formula & symmetry & measured & functional & result \\
\hline
thallium monoselenide (TlSe) & Fm-3m, cubic & TlSe (tetragonal, I4/mcm): density = 8.15 g/cm³ & DFT-r2SCAN & volumetric mass density 8.652 g/cm3; nearest-neighbor distance averaged over all atoms 3.007 Å; cell length a 6.014 Å; minimum distance from Tl to any other atom 3.007 Å \\
Cu3Au-type Nb3Si & - & a = 4.211 Å (cubic, Cu3Au type); Nb3Si (hexagonal): density = 7.8 g/cm³ & DFT-PBE & volumetric mass density 7.587 g/cm3; nearest-neighbor distance averaged over all atoms 2.874 Å; cell length a 4.065 Å; mean bond length between the Nb site and its 12 nearest neighbours 2.874 Å \\
TcN & F-43m & - & DFT-PBE & volumetric mass density 7.798 g/cm3; nearest-neighbor distance averaged over all atoms 1.978 Å; cell length a 4.568 Å; minimum distance from Tc to any other atom 1.978 Å \\
HgZrH6 & R-3m, rhombohedral & - & DFT-PBEsol & volumetric mass density 7.529 g/cm3; nearest-neighbor distance averaged over all atoms 2.012 Å; cell length a 3.212 Å; c lattice constant 22.05 Å; mean bond length between the Hg site and its 8 nearest neighbours 2.518 Å \\